Computed values

Formula & Space group & System & Method & Hole effective mass (harmonic mean over directions) [m₀] & Total energy per atom referenced to zero strain [meV atom⁻¹] & Average in-plane stress (tensile positive) [GPa] \\
\hline
Zn$_3$SeTe$_2$ & No. 156 & biaxially strained by -1% in the (0001) plane & PBEsol & 0.228 & 1.990 & -1.135 \\